According to HSE06, a Cl(C) center in cubic diamond (carbon) (charge +2, spin 1/2, about C3v symmetry, nucleus: Cl with 4 C at 1.73 to 2.05 Å, part of the defect, 2.05 Å from the atom with the most spin) (remark: the isotropic part lacks core polarization; in a test radical the isotropic part was over 25% off the all-electron value) has a ³⁵Cl A-tensor eigenvalue with the smallest absolute value of 60.2 MHz, a ³⁵Cl A-tensor eigenvalue with the middle absolute value of 60.2 MHz and a ³⁵Cl HFC tensor principal component (largest in magnitude) of 141 MHz.